DFT results

Calculations on interstitial H at the Σ3 (112)[1-10] symmetric tilt grain boundary in diamond-cubic Si (charge state -1, single solute atom in a 1.45 nm² boundary cell) with DD-PBE0 (remark: not checked against measurements; no finite-size charge correction) yield a segregation energy from an interstitial site in bulk Si (negative if bound) (most stable site) of -0.63 eV.